First-principles data

Compound  Space group  Functional  Formation energy [eV per atom]
MgAmH4  Cmc21  DFT-r2SCAN  -0.43
Co2KRbSe4  C2  r²SCAN+rVV10  -0.71
CrMgP2O7  P-1  r²SCAN+U  -2.58
NaCmPo2  R-3m  r²SCAN+rVV10  -1.20
Hf2NiPt9  P4/mmm  DFT-r2SCAN  -0.80
Ir2NiNb  P4/mmm  DFT-r2SCAN  -0.51
Rh4SrAs2  P42/mnm  DFT-r2SCAN  -0.65
AuTe2Br  Cm  r²SCAN+rVV10  -0.21